Ga₄N₃P [No. 6], nitrogen-site arsenic (site 3 of 3), 1/12 substitution by PBEsol => ΔE_sub 1.25 eV
FeSi2 [P4/mmm], Ta substituting for Fe, 1 in 8 by AM05 (remark: doubtful: it includes the strain energy of another functional's geometry) => ΔE_sub 2.80 eV
CrMn2Ni [P4/mmm], W substituting for Cr, 1 in 8 by r²SCAN (remark: doubtful: it includes the strain energy of another functional's geometry) => ΔE_sub 0.52 eV
TaPtSSe₃ [No. 156], selenium-site arsenic (site 3 of 3), 1/12 substitution by r2SCAN+D3(BJ) => ΔE_sub 0.85 eV
K2NiF4-type K₂ZnF₄, fluorine-site oxygen (6-fold site), 1/20 substitution by SevenNet-l3i5 (machine-learned potential) => ΔE_sub 3.87 eV
Ca₂Cu₃Ga₂ [No. 12], gallium-site tin, 1/8 substitution by r2SCAN+SOC (remark: doubtful: it includes the strain energy of another functional's geometry) => ΔE_sub 0.15 eV
VNi₁₄Ga [No. 123], nickel-site silver (site 1 of 5), 1/28 substitution by SevenNet-l3i5 (machine-learned potential) => ΔE_sub 1.08 eV
TiSi₂ [No. 153], titanium-site zirconium, 1/9 substitution by HSE06 (remark: doubtful: it includes the strain energy of another functional's geometry) => ΔE_sub 0.34 eV
Mg₅PdAl [No. 123], magnesium-site copper (14-fold site), 1/20 substitution by PBEsol => ΔE_sub 0.46 eV
LaSF [No. 187], fluorine-site selenium, 1/18 substitution by r²SCAN => ΔE_sub 7.42 eV
Sc3NiAu2 [P4/mmm], Cu substituting for Au, 1 in 8 by HSE06 => ΔE_sub 1.04 eV
Sn₃Ge₂Si₇ [No. 156], silicon-site phosphorus (site 7 of 7), 1/21 substitution by PBEsol => ΔE_sub -0.06 eV
CuIrS2 [P21/m], Ti substituting for Ir, 1 in 8 by r2SCAN+D3(BJ)-ATM => ΔE_sub -2.27 eV
La₂NTe [No. 66], tellurium-site selenium, 1/8 substitution by LDA (remark: doubtful: it includes the strain energy of another functional's geometry) => ΔE_sub -0.27 eV
orthorhombic Ba₂SiO₄, silicon-site germanium, 1/4 substitution by r2SCAN+rVV10 => ΔE_sub 3.89 eV
AgCu₈In₃ [No. 156], indium-site germanium (next to 3 Ag, 12 Cu and 1 In), 1/9 substitution by r²SCAN => ΔE_sub 0.87 eV